Calculated properties

monoclinic Cr₂Ge₃O₁₂ (space group P2₁/c, #14)
functional: r2SCAN+rVV10
volume: 9.6 Å³/atom

orthorhombic CdZn₂O₃ (space group Cmc2₁, #36)
functional: hybrid DFT (HSE06)
volume: 13.2 Å³/atom

YAgSn (space group F-43m)
functional: DFT (r2SCAN)
volume: 25.2 Å³/atom

tetragonal Ni₂₉Al₅P₅ (space group P4mm, #99)
functional: DFT (r2SCAN)
volume: 11.2 Å³/atom

Sr2Cu(AsO4)2 (space group C2/m)
functional: DFT (PBEsol)
volume: 15.2 Å³/atom

rhombohedral LiCaGaAsS (space group R3̄m, #166)
functional: DFT (r2SCAN)
volume: 20.7 Å³/atom

monoclinic CsZr₉N₁₂ (space group C2/m, #12)
functional: r2SCAN+rVV10
volume: 16.2 Å³/atom

AcSc11Te12 (space group P-31m), no spin
functional: r2SCAN+rVV10
volume: 26.6 Å³/atom

monoclinic Tm₂GeO₅ (space group C2/c, #15)
functional: hybrid DFT (HSE06)
volume: 13.7 Å³/atom

orthorhombic PbMg₃₉O₄₀ (space group Fmmm, #69)
functional: DFT (r2SCAN)
volume: 9.5 Å³/atom

monoclinic ordered InSb₀.₂₅As₀.₇₅ (space group P2₁/m, #11)
functional: r2SCAN+rVV10
volume: 29.4 Å³/atom

monoclinic CuVO₃ (space group C2/c, #15)
functional: r2SCAN+U
volume: 13.1 Å³/atom

Ag8Te (space group P4/nmm)
functional: r2SCAN+rVV10
volume: 19.2 Å³/atom

hexagonal Re₃Pt₉B₄ (space group P6̄2m, #189)
functional: DFT (r2SCAN)
volume: 13.4 Å³/atom

Pt2In3Pb (space group Pn-3m)
functional: DFT (PBEsol)
volume: 22.5 Å³/atom

monoclinic TiNbGaGe₃ (space group C2, #5)
functional: DFT (r2SCAN)
volume: 16.1 Å³/atom

rhombohedral (NH₄)₆Tl₃Mg₈RuF₂₇ (space group R3̄, #148)
functional: hybrid DFT (HSE06)
volume: 9.0 Å³/atom

orthorhombic Ba₂La₂GeS₃ (space group Pmma, #51)
functional: r2SCAN+rVV10
volume: 30.2 Å³/atom

monoclinic Ba₂Ca₂Cu₂Ga₂O₆SeS (space group P2₁/m, #11)
functional: HSE06+D3
volume: 14.8 Å³/atom

rhombohedral Au₄Ti₁₁N₈ (space group R3̄m, #166)
functional: DFT (PBEsol)
volume: 11.6 Å³/atom

cubic Cd₄B₆O₁₃ (space group I4̄3m, #217)
functional: DFT (r2SCAN)
volume: 10.3 Å³/atom

rhombohedral U₃(BO₃)₂Cl₁₂ (space group R3̄, #148)
functional: r2SCAN+rVV10
volume: 26.0 Å³/atom

monoclinic Co₇AuAs₁₆O₄₈ (space group C2/m, #12)
functional: r2SCAN+U
volume: 10.1 Å³/atom

orthorhombic Fe₁₉Ga₃GeTe₄ (space group Pmm2, #25)
functional: DFT (r2SCAN)
volume: 15.1 Å³/atom